First-principles data

monoclinic FeAsO4 (P21/c), (010) surface, 12.2 Å film | r2SCAN (remark: not the ground state) | valence band maximum below the vacuum level: 7.27 eV
zinc blende GaN, Br on the N site (BrN), substitution level 1/16 | PBEsol (remark: doubtful: the moment doesn't fit the electron count, so bands are partly filled on this k-mesh) | total spin moment per cell: 0.518 Bohr magnetons | max. atomic spin moment m<sub>s</sub>: 0.016 Bohr magnetons
CoRe<sub>2</sub>O<sub>8</sub> (cobalt rhenium oxide) (P-3m1), two-dimensional structure, 1 ML | LDA (remark: doubtful: it includes the strain energy of another functional's geometry) | E<sub>form</sub>: -1.62 eV per atom
intermetallic Y<sub>4</sub>AuAg<sub>3</sub> (P4/mmm), neutral Y interstitial (Y<sub>i</sub>), supercell size: 32 atoms | PBEsol | DOS near E<sub>F</sub> (about ±0.4 eV): 0.765 states/eV per atom
BaSr2Zn (P4/mmm), (110) surface, 5.6 Å film | r2SCAN+SOC (remark: doubtful) | DOS near E<sub>F</sub> (about ±0.2 eV): 1.199 states/eV per atom
FeCo2Ni2 (I4mm) | PET-OMat-S (machine-learned potential) | bulk elastic modulus: 167 GPa
intermetallic Sc<sub>5</sub>NiAg<sub>4</sub> (110) surface (P4/mmm), t<sub>film</sub> = 4.6 Å | LDA (remark: doubtful: it includes the strain energy of another functional's geometry) | specific surface energy: 1.44 J/m²
epsilon-GaSe, Cd on the Se site (CdSe) (site 2 of 2), substitution level 1/16 | PBEsol (remark: doubtful: it includes the strain energy of another functional's geometry) | substitution energy E<sub>sub</sub>: 2.69 eV
intermetallic RuNi<sub>7</sub> (Fm-3m) | PBEsol | DOS near E<sub>F</sub> (about ±0.4 eV): 1.613 states/eV per atom | spin polarization around the Fermi energy: -35.37 % | max. atomic spin moment m<sub>s</sub>: 0.791 Bohr magnetons
intermetallic MgLaSn (P6<sub>3</sub>/mmc) | HSE06 | DOS near E<sub>F</sub> (about ±0.4 eV): 0.430 states/eV per atom
intermetallic V<sub>6</sub>Cr<sub>4</sub>MoIn (Immm) | HSE06 | average volume per atom: 13.2 A^3/atom
YMn3Ga4O12 (Im-3) | SevenNet-0 (machine-learned potential) (remark: not the ground state) | bulk elastic modulus: 179 GPa
intermetallic CeNiZn (P-62m), neutral Ni-on-Ce antisite (NiCe), supercell size: 27 atoms | r2SCAN | mean outward NN displacement Δr around the defect: -0.195 Å | maximum host-atom displacement: 0.784 Å
Cs<sub>2</sub>Se (cesium selenide), (010) slab, ~10 Å thick | HSE06 | E<sub>vac</sub> − E<sub>CBM</sub>: 0.86 eV
antiperovskite Co3SnC (Pm-3m) | PBEsol (remark: doubtful: the average over energy may be far from the value at the Fermi level itself, and can even change the other way) | DOS near E<sub>F</sub> (about ±0.4 eV): 0.835 states/eV per atom
CaLaCuTe<sub>3</sub> (calcium lanthanum copper telluride) (Cmcm), Li on the Cu site (LiCu), substitution level 1/6 | r2SCAN | substitution energy E<sub>sub</sub>: -1.50 eV